Task: estimate the DFT-r2SCAN result for Sr2ScZrO6 (P21/c).
Answer: electrons per atom (filled shells, Sc 3d) 1.2, band centre from the Fermi level (filled shells, Sc 3d) -2.14 eV, electrons per atom (filled shells, Zr 4d) 1.8, band centre from the Fermi level (filled shells, Zr 4d) -2.59 eV, electrons per atom (filled shells, O 2p) 5.0 and band centre from the Fermi level (filled shells, O 2p) -1.53 eV

Task: estimate the r2SCAN+rVV10 result for strontium selenogallate (No. 97).
Answer: electrons per atom (filled shells, Ga 4s) 1.0, band centre from the valence band top (filled shells, Ga 4s) -6.66 eV, electrons per atom (filled shells, Ga 4p) 1.7, electrons per atom (filled shells, Se 4p) 4.7 and band centre from the valence band top (filled shells, Se 4p) -1.86 eV

Task: estimate the DFT-r2SCAN result for B2 YbTl.
Answer: electrons per atom (filled shells, Yb 5d) 1.6, band centre from the Fermi level (filled shells, Yb 5d) -3.34 eV, electrons per atom (filled shells, Yb 4f) 13.8, band centre from the Fermi level (filled shells, Yb 4f) -0.38 eV, electrons per atom (filled shells, Tl 6s) 1.2 and band centre from the Fermi level (filled shells, Tl 6s) -6.88 eV

Task: estimate the DFT-r2SCAN result for Hg7CdH12 (P-1).
Answer: electrons per atom (filled shells, Hg 5d) 10, band centre from the Fermi level (filled shells, Hg 5d) -6.87 eV, electrons per atom (filled shells, Cd 4d) 10, band centre from the Fermi level (filled shells, Cd 4d) -9.07 eV, electrons per atom (filled shells, H 1s) 1.0 and band centre from the Fermi level (filled shells, H 1s) -7.16 eV

Task: estimate the DFT-r2SCAN result for Hf2Cu2In (No. 127).
Answer: electrons per atom (filled shells, In 5p) 2.7 and band centre from the Fermi level (filled shells, In 5p) -3.08 eV

Task: estimate the DFT-r2SCAN result for RbTl2SbO4 (No. 8).
Answer: electrons per atom (filled shells, Sb 5s) 0.7, band centre from the valence band top (filled shells, Sb 5s) -7.21 eV, electrons per atom (filled shells, Sb 5p) 1.2, band centre from the valence band top (filled shells, Sb 5p) -3.70 eV, electrons per atom (filled shells, O 2p) 5.0 and band centre from the valence band top (filled shells, O 2p) -2.12 eV

Task: estimate the DFT-r2SCAN result for YAu3Al3 (No. 11).
Answer: electrons per atom (filled shells, Y 4d) 2.3, band centre from the Fermi level (filled shells, Y 4d) -2.65 eV, electrons per atom (filled shells, Au 5d) 9.6, band centre from the Fermi level (filled shells, Au 5d) -5.47 eV, electrons per atom (filled shells, Al 3p) 2.3 and band centre from the Fermi level (filled shells, Al 3p) -3.72 eV

Q: What does r2SCAN+U give for Sr2Pb2DyCu3O8 (No. 123)?
A: The electrons per atom (filled shells, Cu 3d) is 9.3, the band centre from the valence band top (filled shells, Cu 3d) is -3.56 eV, the electrons per atom (filled shells, O 2p) is 5.1 and the band centre from the valence band top (filled shells, O 2p) is -2.89 eV.

Task: estimate the r2SCAN+rVV10 result for Ba4AlBi8 (Pmm2).
Answer: electrons per atom (filled shells, Ba 5p) 6.0, band centre from the Fermi level (filled shells, Ba 5p) -13.97 eV, electrons per atom (filled shells, Al 3p) 2.1, electrons per atom (filled shells, Bi 6s) 1.9, band centre from the Fermi level (filled shells, Bi 6s) -10.71 eV and electrons per atom (filled shells, Bi 6p) 3.7

Task: estimate the r2SCAN+rVV10 result for C4H12CuN10O8 (No. 14).
Answer: electrons per atom (filled shells, N 2p) 3.2, band centre from the valence band top (filled shells, N 2p) -6.44 eV, electrons per atom (filled shells, H 1s) 0.5 and band centre from the valence band top (filled shells, H 1s) -7.83 eV

Task: estimate the DFT-r2SCAN result for K2PaTe3O12 (No. 166).
Answer: electrons per atom (filled shells, K 3p) 6.0, band centre from the Fermi level (filled shells, K 3p) -14.68 eV, electrons per atom (filled shells, Pa 6d) 1.6, band centre from the Fermi level (filled shells, Pa 6d) -5.48 eV, electrons per atom (filled shells, Pa 5f) 1.5 and band centre from the Fermi level (filled shells, Pa 5f) -4.12 eV

Q: What does DFT-r2SCAN give for BaYPdS3 (No. 63)?
A: The electrons per atom (filled shells, Ba 5p) is 6.0, the band centre from the Fermi level (filled shells, Ba 5p) is -12.75 eV, the electrons per atom (filled shells, Y 4d) is 1.9, the electrons per atom (filled shells, Pd 4d) is 9.1, the band centre from the Fermi level (filled shells, Pd 4d) is -2.53 eV and the electrons per atom (filled shells, S 3p) is 4.9.

Q: What does DFT-r2SCAN give for Sr2MgIr4Ge3 (No. 115)?
A: The electrons per atom (filled shells, Ir 5d) is 8.3, the band centre from the Fermi level (filled shells, Ir 5d) is -2.70 eV, the electrons per atom (filled shells, Ge 4s) is 1.5, the band centre from the Fermi level (filled shells, Ge 4s) is -9.43 eV, the electrons per atom (filled shells, Ge 4p) is 3.0 and the band centre from the Fermi level (filled shells, Ge 4p) is -3.95 eV.

Task: estimate the DFT-r2SCAN result for Mg3RhIn (No. 12).
Answer: electrons per atom (filled shells, Rh 4d) 8.9, band centre from the Fermi level (filled shells, Rh 4d) -2.02 eV, electrons per atom (filled shells, In 5s) 1.4, band centre from the Fermi level (filled shells, In 5s) -5.84 eV, electrons per atom (filled shells, In 5p) 3.1 and band centre from the Fermi level (filled shells, In 5p) -2.49 eV

Q: What does DFT-r2SCAN give for La6MgCo3 (No. 36)?
A: The electrons per atom (filled shells, La 5d) is 2.4, the band centre from the Fermi level (filled shells, La 5d) is -1.58 eV, the electrons per atom (filled shells, La 4f) is 0.2, the band centre from the Fermi level (filled shells, La 4f) is -1.29 eV, the electrons per atom (filled shells, Co 3d) is 7.9 and the band centre from the Fermi level (filled shells, Co 3d) is -1.55 eV.

Task: estimate the DFT-r2SCAN result for Hf2Pd9Te (No. 123).
Answer: electrons per atom (filled shells, Te 5p) 4.1 and band centre from the Fermi level (filled shells, Te 5p) -4.53 eV